DFT results

beta-trisilicon tetranitride, defect pair of a hafnium substitutional on silicon and a vacant nitrogen site, charge 0, spin 1/2, on the N site with 3 Si at a mean 1.73 Å, about Cs symmetry, nucleus: Si with 3 N at 1.75 Å, 2.76 Å from the atom with the most spin | DD-PBE0 on HSE06 geometries | spin-up minus spin-down electron count in the atom's Voronoi cell: 0.207 electrons
O2 molecule at an interstitial site in amorphous InGaZnO with an In:Ga:Zn ratio of 1:3:2, averaged over sites lining the voids | DD-PBE0 (remark: a learned potential made the glass; not checked against measurements; it may sooner change its charge at most sites; a lower hop is often missed; one hop doesn't show how mobile it is; the sites that gave a value needn't be typical) | E_mig of the lowest-barrier single jump of O2 at q = 0: 1.87 eV
alpha-aluminum(III) oxide (#167), arsenic substitutional on aluminum, spin magnetic moments of 1 and 0 μB in charge states -3 and -4, respectively, metastable in charge state -3 | HISS (remark: one charge is never the lowest (negative U); an unsure charge correction) | mass-weighted displacement ΔQ between charge states -3 and -4: 5.58 amu^½ Å | largest atomic displacement between the -3 and -4 charge states: 0.57 angstrom
adsorbate-free (-111) face of monoclinic-phase ZrO2, band of the antisymmetric Zr-O stretch of O bonded to Hf and three Zr (mixed with the Zr-O stretch of O bonded to Hf and two Zr; one mode per cell) at the reacting site after the step HfCl3* → HfCl2* + Cl* (earlier: HfCl4 dissociates at its bond to Cl), computational cell 1.3 nm² in area | rev-vdW-DF2 (remark: such values missed their lab check in r2SCAN+rVV10; the product may have lower forms; less sure, as it couples to atoms that were held) | harmonic vibrational frequency: 519 cm-1
2H-tungsten(IV) sulfide, interstitial hydrogen atom, spin magnetic moments of 0 and 1 μB in charge states +1 and 0, respectively, metastable in charge state +1 | HSE06 (remark: one vibration describes it poorly; from an extrapolated curve; such values missed their lab check) | electron–phonon coupling strength (Huang–Rhys factor) in charge state 0, from the geometry of charge state +1: 12
dissociation of adsorbed HCOOH into adsorbed COOH and H on CO-precovered Ru(10-15) (8.9 CO per nm²), slab area 1.35 × 10⁻¹⁴ cm² per cell | harmonic transition-state theory on RPBE//rev-vdW-DF2 (remark: the barrier may be too high, as the path starts above the reactants' lowest state; the layer rearranges into a higher form than its reference, and a lower one may exist; the search may have missed a lower arrangement of the layer; any barrier to entering the layer is left out) | log10 of the reactive sticking coefficient at 300 °C, neglecting site blocking by the layer: -12.6
amorphous oxide of In and Zn in the atomic ratio 1:2, O atom (neighbours Zn at 1.92 Å (which has 3 O), Zn at 1.93 Å (4 O), Zn at 1.97 Å (4 O), Zn at 2.13 Å (5 O); 3.31 Å from the defect) at an O vacancy (charge +2; the missing O was bonded to 1 In and 3 Zn; nearest metals Zn at 2.3 Å, In at 2.4 Å, Zn at 2.8 Å, Zn at 2.9 Å and Zn at 3.0 Å), spectral broadening 1 eV, measured ZnO peak used as the energy calibration standard | r2SCAN with half a core hole (remark: such values missed their lab check; a learned potential made the glass) | O K-edge absorption onset at a cross section of 0.25 Mb: 531.58 eV | normalized first moment of the O K-edge XAS spectrum over 528–548 eV: 538.75 eV | O K-edge XAS peak position (1st of 2 peaks): 535.5 eV | O K-edge XAS peak position (peak 2 of 2): 538.6 eV
monoclinic hafnium(IV) oxide, defect pair of an yttrium substitutional on hafnium and a zirconium substitutional on hafnium, charge 0, spin 1/2, about C1 symmetry, nucleus: Zr with 7 O at 1.99 to 2.26 Å, part of the defect, 3.72 Å from the atom with the most spin | DD-PBE0 on HSE06 geometries (remark: the sign means little, as η is near 1) | ⁹¹Zr nuclear quadrupole coupling constant (NQCC): -28.6 MHz
cubic indium monophosphide (InP) (#216), Ge_P at the In core of the 30° Shockley partial dislocation, Burgers vector 1/6⟨112⟩, line along ⟨110⟩, glide plane (111), core structure: glide set, with its core atoms paired along the line, one defect per 16.7 Å of line | r2SCAN (remark: not checked against measurements; includes the potential of a charged line, which depends on the cell) | core-site defect level (+1/-1) above bulk Ev: 0.81 eV
tetragonal rutile tin(IV) oxide, defect pair of an antimony substitutional on tin and a zinc substitutional on tin, charge +1, spin 1, about C1 symmetry, nucleus: Sb with 6 O at 1.94 to 2.03 Å, part of the defect, 4.97 Å from the atom with the most spin | HSE06 (remark: the isotropic part lacks core polarization) | A_iso(¹²¹Sb): -3.16 MHz | axial component (A∥ − A_iso)/2 of the antimony-121 hyperfine tensor: 0.19 MHz
dissociation of adsorbed HCOOH into adsorbed HCOO and H on CO-precovered Mo(110) (7.1 CO per nm²), slab area 1.12 × 10⁻¹⁴ cm² per cell | harmonic transition-state theory on optB88-vdW//rev-vdW-DF2 (remark: the same calculation in rev-vdW-DF2 missed its lab check on clean surfaces' barriers; the layer rearranges into a higher form than its reference, and a lower one may exist; any barrier to entering the layer is left out) | log10 of the reactive sticking coefficient at 300 °C, neglecting site blocking by the layer: 0.0
hexagonal germanium(IV) oxide, defect pair of an aluminum substitutional on germanium and a silicon substitutional on germanium, charge +1, spin 1, about C1 symmetry, nucleus: O with 1 Si at 1.70 Å and 1 Al at 1.82 Å, 2.87 Å from the atom with the most spin | HSE06 | ¹⁷O A-tensor eigenvalue of smallest magnitude: 34.7 MHz | ¹⁷O HFC principal value Aii (second largest in magnitude): 35.3 MHz | principal component of A(¹⁷O) with the largest absolute value: -141 MHz | core correction A1c to the ¹⁷O Fermi-contact hyperfine coupling: 49.1 MHz
α-cristobalite SiO2(101) with 4.9 single silanols per nm², band of the antisymmetric Si-O stretch of O bonded to two Si (one mode per cell) at the reacting site after the step O-H* + SiMe3(NMe2) → O-SiMe3* + HNMe2, 1.6 nm² cell | rev-vdW-DF2 (remark: the product may have lower forms) | average length of the stretching bonds: 1.638 angstrom
Ti diffusing along the Σ11 (113)[1-10] STGB of fcc Al | PBEsol (remark: the same calculation in r2SCAN missed its lab check) | migration energy of the Ti–vacancy pair on Al sites along [1-10]: 1.09 eV | migration energy of the Ti–vacancy pair on Al sites along [33-2]: 1.62 eV
aqueous cleavage of the Si-Br bond of Si(SiH3)3-Br (a cluster model of silicon after a halogen's etch) by water (helped by F⁻), 3 additional explicit water molecules, 1 M etchant, associative mechanism | PBE0-D3(BJ)/SMD//B3LYP-D4 (remark: this method missed its lab check; the change with temperature is unreliable; rough, as its top isn't a saddle) | decadic logarithm of the Eyring–Polanyi rate per bond in s⁻¹ at 80 °C with etchant at 1 mol dm⁻³: 7.2
amorphous Ta2O5 slab terminated with OH at an areal density of 4.7 nm⁻², etch step *Ta + *OH + HBr(g) → *Ta-Br + H2O(g) (HBr turning OH into H2O), initial-state d(Ta–O) = 1.86, 1.90, 1.93, 1.97, 2.16, 2.17 Å, 1.27 nm² surface cell | r2SCAN+rVV10 (remark: one patch of a glass that a learned potential made; the surface is metastable, as it has a lower form) | HOMO level of the slab before the etch step (E_vac = 0): -6.64 eV | slab LUMO energy vs. vacuum before the reaction step: -2.91 eV | top of the slab's occupied states relative to vacuum at the end of the step, with any evolved gas removed: -7.23 eV | vacuum-aligned lowest unoccupied level of the product slab, free of gaseous products: -3.53 eV
fifth intermediate in the aqueous cleavage of the Ge-O bond of GeF3-OSi(OH)3 (a cluster model of a silicate of Ge) by H3PO4, 3 further explicit waters, etchant at 1 mol/L, associative path; at this point: adduct | B3LYP-D4/C-PCM | germanium–oxygen separation along the bond to the leaving group: 1.993 angstrom
gas-phase ion-pair formation e⁻ + SeH(OSiMe3) → SeH⁻ + OSiMe3⁺ (rearranged) + e⁻ | PBE0-D3(BJ)//ωB97X-D3(BJ) (remark: not checked against measurements) | thermochemical threshold at 0 K: 6.54 eV
heavily iodine-doped In2O3 (Ia-3) with 4.17% oxygen-site substitution (1.9×10²¹ cm⁻³), neutral dopants arranged periodically, fixed undoped r2SCAN cell, without spin-orbit interaction | HSE06 on r2SCAN geometries (remark: this method missed its lab check) | rigid-band blue shift of the absorption edge of the undoped host at the same electron density: 1.735 eV | rigid-band conductivity effective mass of the pure host at the same free-electron density: 0.440 m_e | unscreened plasma energy of the undoped host in the rigid-band approximation at the same electron concentration: 2.45 eV
(111) face of Si with one Si–H bond per top-layer atom, ordered monolayer of the alkene C8H7F9 (Si-H* + R-CH=CH2 → Si-CH2CH2R*, R = 1H,1H,2H,2H-perfluorohexyl), 2.23 × 10¹⁴ molecules/cm², 2 per cell | rev-vdW-DF2 (remark: this kind of calculation missed its lab check) | monolayer thickness d between the uppermost atoms of the uncoated substrate and of the molecules, neglecting H: 8.1 angstrom
Mo((CH3)3CN)2 adsorbed on Mo/Si-terminated tetragonal MoSi2(110) | rev-vdW-DF2 | smallest bond length between Mo of the adsorbate and Si of the surface: 2.36 angstrom | shortest Mo-Mo bond length at the adsorbate/surface interface: 2.85 angstrom | smallest bond length between N of the adsorbate and Mo of the surface: 2.02 angstrom | r_max(C–C), adsorbate-internal bonds: 1.54 angstrom | maximum Mo-N bond length within the adsorbate: 1.99 angstrom | C–N bond length in the adsorbate: 1.47 angstrom
clean gold (111) surface, ordered monolayer of the alkyne C6H10 (R-C≡CH → RCC* + ½ H2, R = butyl), 5.49 × 10¹⁴ molecules/cm², 2 per cell | r2SCAN+rVV10 on rev-vdW-DF2 geometries (remark: not checked against measurements; without the herringbone reconstruction) | SAM formation energy per molecule vs the unfunctionalized surface and gas-phase precursor (negative if exothermic): -0.09 eV | bare-substrate work function: 5.28 eV
θ-CuAl2(101), Al/Cu-terminated, covered by an atomic N adlayer, slab area 1.41 × 10⁻¹⁴ cm² per cell | rev-vdW-DF2 (remark: not checked against measurements; the surface itself rearranges) | adsorbate formation energy averaged over the layer, 0.7 nm⁻², with the chemical potential set by N2(g): -1.28 eV | adsorbate formation energy averaged over the layer, 4.3 nm⁻², with the chemical potential set by N2(g): -1.17 eV | adsorbate formation energy averaged over the layer, 6.4 nm⁻², with the chemical potential set by N2(g): -1.09 eV
tetragonal niobium monophosphide (NbP) (#109), suspended (112)-oriented film, 0.66 nm in thickness,, [11-1] transport at 300 K, asymmetrically terminated film of 6 atomic planes, Nb-terminated top side decorated with ordered H adatoms at an areal density of 3.4 nm⁻² | RPBE on rescaled r2SCAN geometries (remark: not checked against measurements) | G_ball/W (ΔEF = -0.2 eV): 2.03 G₀/nm | G_ball/W (ΔEF = -0.1 eV): 2.18 G₀/nm | G_ball/W (ΔEF = +0.1 eV): 2.63 G₀/nm | G_ball/W (ΔEF = +0.2 eV): 2.23 G₀/nm
galena (lead monosulfide), interstitial arsenic atom | HSE06 (remark: the guest may have taken a host atom's site) | r_min(As–S), charge state q = +3: 2.22 angstrom
HF-mediated Hf–O bond scission in the HfO2 model cluster HfF3-OHf(OH)3 in water, extra explicit waters: 3, etchant: 1 M, path: new group binds to the metal first | LC-ωPBE-D3(BJ)/SMD//B3LYP-D4 (remark: this method missed its lab check; includes the metal's uptake of water; the metal may hold too few waters; forms with a further bridge, which can be much lower, were left out) | G_rel of the reactant complex (RC) at 25 °C, with the infinitely separated reactants set to zero: -107.7 kJ mol⁻¹ | Gibbs free energy of the first transition state (Hf-F bond formation and H transfer) relative to the separated reactants at 25 °C: -81.8 kJ mol⁻¹ | relative free energy of the pre-cleavage intermediate carrying a new non-aqua ligand on the metal (25 °C, sum of isolated reactants set to zero): -169.7 kJ mol⁻¹ | free energy of the second transition state (Hf–O bond breaking) relative to the isolated reactants at 25 °C: -104.1 kJ mol⁻¹ | G(product complex) − G(separated reactants) at 25 °C: -127.7 kJ mol⁻¹
intermediate in the gas-phase ligand-exchange reaction Ti(CH3)2Br2 + Al(CH3)3 → Ti(CH3)3Br + Al(CH3)2Br, in the singlet state, with the new bonds and those yet to be cleaved | ωB97X-D3(BJ) | length of the Ti–Br bond that is cleaved in the reaction: 2.64 angstrom | Mayer bond order (MBO) of the Ti–Br bond cleaved during the reaction: 0.59 | length of the Al–C bond that is cleaved in the reaction: 2.05 angstrom | Mayer bond order (MBO) of the Al–C bond cleaved during the reaction: 0.68 | d(Ti–C) for the bond formed by the reaction: 2.40 angstrom | Mayer bond order for the titanium–carbon bond established in the course of the reaction: 0.52
amorphous InGaZnO_x (In/Ga/Zn molar ratio 1/3/6), Zn atom (bonded to 4 O; 2.51 Å from the defect) at an O vacancy (charge +2; the missing O was bonded to 1 Ga and 3 Zn; nearest metals Zn at 2.2 Å, Ga at 2.3 Å, Zn at 2.5 Å, Zn at 2.6 Å and Ga at 3.1 Å) | r2SCAN (remark: such values missed their lab check; a learned potential made the glass; includes a lasting rearrangement of the glass; the sign means little, as η is near 1) | C_Q (e²qQ/h) of ⁶⁷Zn: -23.4 MHz | electric field gradient asymmetry parameter: 0.95
amorphous oxide of In and Ga in the atomic ratio 1:1, In atom (with a share of the trapped electrons; neighbours O at 2.21, 2.21, 2.24 and 2.50 Å; H at 2.03 Å; nearest metal Ga at 2.71 Å; 1.71 Å from the defect) at an O vacancy with one H 2.1 Å away (charge -1; as H on metal; the missing O was bonded to 1 In and 2 Ga; the metals nearest to the vacant site are Ga at 1.4 Å, In at 1.7 Å, Ga at 2.5 Å, Ga at 3.4 Å and Ga at 3.4 Å) | r2SCAN ΔSCF (remark: not checked against measurements; a learned potential made the glass; the structure isn't a minimum in HSE06; metals trap two of the electrons, and in HSE06 such forms are almost never as stable as charge +1; without the cell's charged background, about 0.2 eV higher per unit of positive charge) | In 3d BE shift vs. mean In BE of the defect-free film: -0.32 eV
H interstitial near where pseudomorphic In0.5Ga0.5P meets the (001) face of GaAs, GaAs side of interface 1 at 7.1 Å, 1 As + 1 Ga bonded (q = +1) and 1 Ga bonded (q = -1) | HSE06 (remark: one site in one model; this method missed its lab check; includes rebonding) | mass-weighted displacement ΔQ between charge states +1 and -1: 9.8 amu^½ Å
cubic yttrium sesquioxide, defect pair of a fluorine substitutional on oxygen and a hafnium substitutional on yttrium, charge -1, spin 1/2, on the Y site with 6 O at a mean 2.28 Å, about C1 symmetry, nucleus: Y with 6 O at 2.24 to 2.38 Å, 3.71 Å from the atom with the most spin | r2SCAN on HSE06 geometries (remark: hardly checked against measurements for such a metal; the orbital term is left out, and may be large; the isotropic part lacks core polarization) | A_iso(⁸⁹Y): -18.3 MHz | A_dip(⁸⁹Y) (A∥ = A_iso + 2A_dip): -3.09 MHz
post-reaction complex of the abstraction RhF6 + GeH3 → RhF5 + GeH3F in the gas phase, S = 1 | ωB97M-V//ωB97X-D3(BJ) (remark: not checked against measurements) | ΔH(298 K) relative to separated reactants: -501.5 kJ mol⁻¹